{"compound": "Ge at the Σ11 (332)[11̄0] STGB in bcc Mo", "system": "substitutional at the most open Mo site, one solute per 0.93 nm²", "method": "r2SCAN", "remark": "this method missed its lab check", "impurity segregation energy with respect to the substitutional position in bulk Mo (negative = attractive) [eV]": -0.24}